Calculated properties

| crystal | symmetry | system | functional | length of the most stretched B–As bond at 0% shear strain [Å] | length of the most stretched B–As bond at 1.4% shear strain [Å] | length of the most stretched B–As bond at 3.5% shear strain [Å] | length of the most stretched B–As bond at 7% shear strain [Å] | length of the most stretched B–As bond at 10.5% shear strain [Å] | length of the most stretched B–As bond at 14% shear strain [Å] |
|---|---|---|---|---|---|---|---|---|---|
| boron arsenide | F4̄3m, #216 | under (111)[112̄] shear, all other stress components relaxed | r²SCAN | 2.072 | 2.073 | 2.074 | 2.079 | 2.086 | 2.095 |